{"formula": "PbSiGe10", "sg": "P1, no. 1", "xc": "DFT (PBEsol)", "energy of mixing from PbGe5 and SiGe5 in the P21 structure [meV/atom]": 14.57}